Calculated properties

1. Zn→Rh substitution (Zn in place of Rh) at the Σ3 (111)[1-10] symmetric tilt GB in CsCl-structure RhAl, 1 solute atom per 0.61 nm²: GGA-PBEsol (remark: not checked against measurements; the solute relaxes over 1 Å off that site) segregation energy from a substitutional site in bulk RhAl (negative if bound) (most stable site) -1.33 eV